Calculated properties

- FeNb2S6 [Cm]: vdW-DF-C09 (remark: doubtful) CBM effective mass 0.53 m_e
- Cl$_6$In$_2$RbY [R3]: r2SCAN+rVV10 CBM effective mass 1.03 m_e